[DFT (PBEsol)] Ag₃Rb₂KO₆ (C2/m), C2/m order with 33% unlike pairs: ΔEf = -0.73 eV per atom
[OFR2] La3TiAl2O9 (P-3m1) (remark: doubtful: it includes the strain energy of another functional's geometry): ΔEf = -3.38 eV per atom
[DFT-LDA] CuH₄WNTe₄ (I4̄) (remark: doubtful: it includes the strain energy of another functional's geometry): ΔEf = -0.16 eV per atom
[DFT-LDA] Rh₂MnZr (P4/mmm) (remark: doubtful: it includes the strain energy of another functional's geometry): ΔEf = -0.49 eV per atom